Calculated properties

Within CCSD(T)//ωB97X-D3(BJ), H⁻ production by DEA to gas-phase GaH<sub>3</sub>(AsH<sub>3</sub>) with GaH<sub>2</sub>(AsH<sub>3</sub>) as the neutral fragment (remark: not checked against measurements) is found to have a thermochemical threshold at 0 K of 2.74 eV.

gas-phase dissociative attachment (e + GaF<sub>3</sub>(C<sub>2</sub>H<sub>4</sub>) → C<sub>2</sub>H<sub>4</sub> + GaF<sub>3</sub>⁻) was studied in ωB97M-V//ωB97X-D3(BJ) (remark: not checked against measurements), where its thermochemical threshold at 0 K equals -1.14 eV.

Cl⁻ production by DEA to gas-phase CHCl<sub>2</sub>I with CHClI as the neutral fragment was studied in PBE0-D3(BJ)//ωB97X-D3(BJ) (remark: not checked against measurements), where its thermochemical threshold at 0 K equals -0.46 eV.

the gas-phase dissociative electron attachment e⁻ + SiF3Cl → SiF3⁻ + Cl was studied in ωB97M-V//ωB97X-D3(BJ) (remark: not checked against measurements), where its thermochemical threshold at 0 K equals 2.56 eV.